Formula; Space group; Method; Calculated least direct gap [eV]; Density [g/cm³]; lab value
Hf2Lu2O7; C2/m, No. 12; HSE; 5.27; 10.05; Hf2Lu2O7 (disordered fluorite, Fm-3m): density = 9.4 g/cm³ (approximate value)